Simulation summary

Mg2ZnO3 (Immm) by r²SCAN → unit cell dimension a 2.992 angstrom, lattice parameter b 4.223 angstrom, cell length c 8.963 angstrom, mass density 4.751 g/cm3, average nearest-neighbor distance 2.100 angstrom, mean Zn–neighbor distance (6 nearest neighbors) 2.130 angstrom
In3Al2P5 (I-4m2) by GGA-PBEsol → vt (polycrystal) 3.052 km/s, θD from elastic constants 355.1 K
Ba₂LiCu (No. 123) by r²SCAN → enthalpy of formation 0.05 eV atom⁻¹
Ta₄ZrNbW₂Co₄ (No. 38), (001) biaxial strain, ε = +1.5% by mBEEF → electronic density of states near the Fermi level (within about 0.4 eV) 0.901 states/eV per atom